Simulation summary

compound & symmetry & functional & result \\
\hline
InNi$_{2}$FeC & P4/mmm & DFT (r2SCAN) & shortest Fe–C distance 1.93 Å; shortest Ni–C distance 1.94 Å; shortest Ni–In distance 2.73 Å \\
PaGaInCl$_{6}$ & P-31c & r²SCAN+rVV10 & electron effective mass for density of states calculations 15 m_0; 300 K effective density of conduction-band states N$_{C}$ 1.4e+21 cm^-3; energy of the next same-spin conduction band above the lowest conduction band 0.00 eV; absolute energy difference between the majority- and minority-spin conduction band edges 0.36 eV; effective hole mass for density of states calculations 20 m_0; N$_{V}$ (300 K) 2.3e+21 cm^-3 \\
BaCN2 & P3121 & DFT (r2SCAN) & volume 16.6 Å³/atom \\
IrAsS$_{4}$ & C2/m & r²SCAN+rVV10 & pressure derivative of the band gap -131 meV/GPa; calculated band gap volume deformation potential 3.84 eV; calculated slope of the minimum direct gap vs. ln(V/V$_{0}$) 4.05 eV; hydrostatic bulk modulus 29.3 GPa \\
C$_{14}$H$_{16}$MgN$_{2}$O$_{12}$ & P-1 & r²SCAN+rVV10 & hole effective mass at 17° from the normal to the bc plane 4.1 m_0; m$_{h}$* (13° from c) 11 m_0 \\
Cs6H2ClF3 & C2/m & r²SCAN+rVV10 & splitting of the top two valence bands 0.00 eV \\
Y$_{3}$LaSe$_{4}$ & P6$_{3}$/mmc & r²SCAN+rVV10 & real relative permittivity (n² − k²) at 633 nm -4.7; ε″(633 nm) 2.8 \\
Pb$_{3}$Pt$_{2}$RhLaCa$_{2}$ & Amm2 & DFT (r2SCAN) & absolute value of eQV_zz/h at the lanthanum nucleus 14.4 MHz; maximum lanthanum nuclear quadrupole resonance (NQR) frequency 2.84 MHz; EFG V$_{zz}$ (Rh) 7.42 ×10²¹ V/m²; EFG asymmetry (Rh) 0.23 \\
CoVZr & Amm2 & DFT (r2SCAN) & Zr 4d partial density of states at the Fermi level per eV per Zr atom 0.55; V 3d partial density of states at the Fermi level per eV per V atom 0.87; Co 3d partial density of states at the Fermi level per eV per Co atom 0.68 \\
CaAsSe$_{3}$ & P2$_{1}$/c & r²SCAN+rVV10 & calculated smallest valence-to-conduction band separation at the same k-point 1.90 eV \\
Ru$_{2}$TaHf & P4/mmm & DFT (r2SCAN) & average Bader volume of Hf 12.7 Å3; average Bader volume of Ta 13.7 Å3; average Bader volume of Ru 19.3 Å3 \\
LaSiAs$_{3}$ & Pbca & DFT (r2SCAN) & density of electronic states at ε$_{F}$ 0.25 per eV per atom \\
MoGe & P213 & DFT (r2SCAN) & density of electronic states at ε$_{F}$ 0.67 per eV per atom \\
Ni$_{3}$ScLa$_{2}$Ge$_{4}$ & P-4m2 & DFT (r2SCAN) & number of electrons in occupied 3d states per Ni atom 8.9; centroid of the occupied Ni 3d PDOS (E$_{F}$ = 0) -1.86 eV; number of electrons in occupied 4s states per Ge atom 1.4; centroid of the occupied Ge 4s PDOS (E$_{F}$ = 0) -8.59 eV; number of electrons in occupied 4p states per Ge atom 3.1; centroid of the occupied Ge 4p PDOS (E$_{F}$ = 0) -2.73 eV \\
CrRbS$_{2}$ & R-3m & DFT (r2SCAN) & magnetic moment per atom 0.75 μ_B/atom \\
C8H6N6NiZn & C2/c & r²SCAN+rVV10 & stiffness matrix element C$_{11}$ 56.3 GPa; stiffness matrix element C$_{12}$ 15.3 GPa; stiffness matrix element C$_{13}$ 35.4 GPa; stiffness matrix element C$_{22}$ 16.5 GPa; stiffness matrix element C$_{23}$ 13.0 GPa; stiffness matrix element C$_{33}$ 36.1 GPa \\
Pd12Cu6Bi & R-3 & DFT (r2SCAN) & EFG V$_{zz}$ (Cu) 0.62 ×10²¹ V/m²; EFG asymmetry (Cu) 0.68; absolute value of eQV_zz/h at the copper nucleus 3.31 MHz; maximum copper nuclear quadrupole resonance (NQR) frequency 1.78 MHz; EFG V$_{zz}$ (Bi) 7.76 ×10²¹ V/m²; EFG asymmetry (Bi) 0.00 \\
V2MoPd & P4/nmm & DFT (r2SCAN) & shortest V–Pd distance 2.60 Å; shortest V–Mo distance 2.62 Å \\
NaNbOCl4 & C2 & r²SCAN+rVV10 & average partial charge on sodium by Bader partitioning 0.91 e; average partial charge on niobium by Bader partitioning 2.61 e; average partial charge on oxygen by Bader partitioning -1.07 e; average partial charge on chlorine by Bader partitioning -0.61 e \\
Zn$_{3}$YSb$_{3}$ & P6$_{3}$/mmc & r²SCAN+rVV10 & shortest Zn–Sb distance 2.54 Å; shortest Y–Sb distance 3.13 Å \\
Zn$_{5}$Hf$_{4}$Sc & P4/mmm & DFT (r2SCAN) & volume 17.8 Å³/atom \\
Ca$_{5}$PoSe$_{4}$ & I4/m & r²SCAN shifted to the HSE06 gap + spin-orbit coupling & calculated absorption onset energy minus bandgap 0.56 eV; energy at which direct absorption first reaches 10 per micrometre 3.72 eV; direct optical absorption coefficient α at λ = 589 nm 0.00 per μm; ideal solar cell efficiency for a 0.5 μm thick absorber with direct absorption only 5.5 % \\
Au$_{2}$V & Immm & r²SCAN + spin-orbit coupling & magneto-crystalline anisotropy energy density K$_{MCA}$ 3.47 MJ/m³; E$_{MCA}$ 1.1 meV per magnetic atom \\
C7H6CuN5 & P21 & r²SCAN+rVV10 & shortest C–H distance 1.08 Å; smallest nitrogen–nitrogen separation d$_{min}$ 1.32 Å; shortest C–N distance 1.33 Å; smallest carbon–carbon separation d$_{min}$ 1.39 Å; shortest Cu–N distance 1.96 Å \\
Sn$_{2}$Te$_{3}$ & Pnma & r²SCAN+rVV10 & smallest tellurium–tellurium separation d$_{min}$ 2.83 Å; shortest Sn–Te distance 3.01 Å \\
BiCeCl$_{6}$ & C2/m & hybrid DFT (HSE06) & calculated energy band gap 4.27 eV \\
Y2Al3Ge & Pmm2 & DFT (r2SCAN) & interband contribution to ε$_{2}$ at 0.5 eV 25; interband contribution to ε$_{2}$ at 0.75 eV 13; interband contribution to ε$_{2}$ at 1 eV 12; interband contribution to ε$_{2}$ at 1.25 eV 17; interband contribution to ε$_{2}$ at 1.5 eV 27; interband contribution to ε$_{2}$ at 2 eV 22 \\
Sr3PdPt8 & R-3m & DFT (r2SCAN) & Sr 4d partial density of states at the Fermi level per eV per Sr atom 0.12; Pd 4d partial density of states at the Fermi level per eV per Pd atom 0.36; Pt 5d partial density of states at the Fermi level per eV per Pt atom 0.69 \\
Al$_{2}$Ti$_{4}$ON & P-3m1 & DFT (r2SCAN) & shortest Ti–N distance 2.07 Å; shortest Ti–O distance 2.14 Å; shortest Ti–Al distance 2.77 Å \\
Zr$_{5}$Hf$_{3}$N$_{2}$ & Ibam & DFT (r2SCAN) & average Bader volume of Hf 21.3 Å3; average Bader volume of Zr 19.9 Å3; average Bader volume of N 12.1 Å3 \\
In$_{2}$CaSe$_{4}$ & Cccm & hybrid DFT (HSE06) & calculated smallest valence-to-conduction band separation at the same k-point 2.64 eV; calculated band gap with SOC 2.44 eV \\
IrMg$_{3}$H$_{5}$ & C2 & DFT (r2SCAN) & volume 10.9 Å³/atom \\